Simulation summary

According to DFT (r2SCAN), Ru2Y2O7 pyrochlore has a magnetisation with spins free to turn of 0.00 T.

According to DFT (r2SCAN), niobium manganese silicide (NbMnSi) (P-62m) has a magnetisation with spins free to turn of 0.00 T and a lead of the lowest order, collinear or not, over parallel spins of 82 meV per magnetic atom.